Computed values

r²SCAN+rVV10 run on TlAg2RhBr6 in R-3 finished: mean Bader atomic volume of thallium = 31.2 Å^3, mean Bader atomic volume of silver = 19.4 Å^3, mean Bader atomic volume of rhodium = 14.5 Å^3, mean Bader atomic volume of bromine = 32.7 Å^3
r²SCAN+rVV10 run on GeHfTe₃ in No. 62 finished: me*[010] = 0.14 mₑ, conduction-band effective mass along a = 2.3 mₑ, electron mass parallel to the c-axis = 5.0 mₑ
r2SCAN meta-GGA run on B₁₂CNaP in No. 46 finished: B 2p orbital occupancy per atom = 2.4, C 2p orbital occupancy per atom = 3.4, mean energy of the filled carbon 2p states measured from the valence band edge = -3.96 eV, P 3p orbital occupancy per atom = 3.1, mean energy of the filled phosphorus 3p states measured from the valence band edge = -4.36 eV
r2SCAN meta-GGA run on Na₂S₅Si₂ in No. 63 finished: second-order elastic constant C11 = 35.2 GPa, second-order elastic constant C12 = 18.4 GPa, second-order elastic constant C13 = 12.6 GPa, second-order elastic constant C22 = 29.6 GPa, second-order elastic constant C23 = 10.4 GPa, second-order elastic constant C33 = 42.2 GPa
r²SCAN+rVV10 run on Br₂NpSe₂ in No. 12 finished: bulk-to-shear modulus ratio = 1.82, longitudinal sound velocity = 2.24 km s⁻¹, transverse acoustic velocity = 1.26 km s⁻¹, mean sound speed = 1.40 km s⁻¹, TD = 133 K, theoretical minimum κL = 0.27 W m-1 K-1
r2SCAN meta-GGA run on Pd9Ga2Sb in P4/mmm finished: reflectivity at 450 nm = 62 %, reflectivity at 550 nm = 65 %, reflectivity at 633 nm = 65 %, reflectivity at 650 nm = 66 %
r2SCAN meta-GGA run on MgSi in No. 11 finished: interband contribution to ε2 at 0.5 eV = 14, interband contribution to ε2 at 0.75 eV = 13, interband contribution to ε2 at 1 eV = 17, interband contribution to ε2 at 1.25 eV = 18, interband contribution to ε2 at 1.5 eV = 23, interband contribution to ε2 at 2 eV = 21
r2SCAN meta-GGA run on HfZn in Pm-3m finished: average net Bader charge per Hf atom = 1.06 e, average net Bader charge per Zn atom = -1.06 e
r²SCAN+rVV10 run on C9H9NNaO7PS in P-1 finished: ΔHf = -0.67 eV/atom
r2SCAN meta-GGA run on CuZn13 in C2/m finished: average net Bader charge per Cu atom = -0.26 e, average net Bader charge per Zn atom = 0.02 e
r2SCAN meta-GGA run on Ge₃Ir₂ in No. 167 finished: interband contribution to ε2 at 3 eV = 15, interband contribution to ε2 at 5 eV = 13
r2SCAN meta-GGA run on ScZrRuZn in F-43m finished: cell volume per atom = 17.6 Å3/atom
r2SCAN meta-GGA run on BiMg₃Pd₁₂ in No. 123 finished: G = 42.5 GPa, E-modulus = 116 GPa, negative ratio of transverse to axial strain = 0.37, density = 10.3 g/cm3, hydrostatic bulk modulus = 144 GPa, elastic anisotropy index Aᵁ = 1.4
r²SCAN+U run on Br₈KPb₂U in No. 10 finished: U local moment = 2.78 μ_B
r2SCAN meta-GGA run on Ge₂Ir in No. 225 finished: first-neighbor distance r(Ir–Ge) = 2.56 angstrom
r2SCAN meta-GGA run on La₂MgO₆Ti in No. 12 finished: principal EFG component Vzz at the La site = -11.9 ×10²¹ V/m², ηQ(La) = 0.67, magnitude of e²qQ/h at the La site = 59.1 MHz, max. NQR freq. (La) = 12.1 MHz, principal EFG component Vzz at the Mg site = -0.37 ×10²¹ V/m², ηQ(Mg) = 0.55
r2SCAN meta-GGA run on PdCu5Ga2 in Pbam finished: DOS at the Fermi level = 0.32 per eV per atom
r²SCAN+rVV10 run on Ag2SnTe3 in Cc finished: principal EFG component Vzz at the Sn site = -8.96 ×10²¹ V/m², ηQ(Sn) = 0.83
r2SCAN meta-GGA run on Sr3CoON2 in P4/mmm finished: hole effective mass in the ab plane = 0.42 mₑ, c-axis hole effective mass = 2.6 mₑ
r2SCAN meta-GGA run on La2NiPt3Sn4 in P-4m2 finished: interband contribution to ε2 at 0.5 eV = 65, interband contribution to ε2 at 0.75 eV = 32, interband contribution to ε2 at 1 eV = 24, interband contribution to ε2 at 1.25 eV = 21, interband contribution to ε2 at 1.5 eV = 17, interband contribution to ε2 at 2 eV = 15
r2SCAN meta-GGA run on AgCuZr in No. 187 finished: ε1 at 633 nm = -12, imaginary permittivity ε″ at 633 nm = 32
r2SCAN meta-GGA run on Ir₃Rh₃W₂ in No. 38 finished: bulk modulus B0 = 348 GPa
r2SCAN meta-GGA run on F₆Fr₂GaLi in No. 164 finished: hole effective mass in the ab plane = 22 mₑ, c-axis hole effective mass = 14 mₑ
r²SCAN+rVV10 run on Cl₈Np₂Sn in No. 12 finished: ΔE_hull = 67 meV atom⁻¹, E_coh per atom = 4.27 eV/atom, density = 4.97 g/cm3, ΔEf with SOC = -2.056 eV/atom